At the DD-PBE0 on HSE06 geometries level, a zirconium-for-aluminum substitution in alpha-alumina (R-3c) (charge -1, spin 1, about C3 symmetry, nucleus: Al with 6 O at 1.82 to 2.01 Å, 3.45 Å from the atom with the most spin, mean of 3 alike) (remark: the isotropic part lacks core polarization) shows a ²⁷Al Fermi contact coupling A_iso of 8.88 MHz and a ²⁷Al anisotropic hyperfine constant b (A∥ = a + 2b) of 0.65 MHz.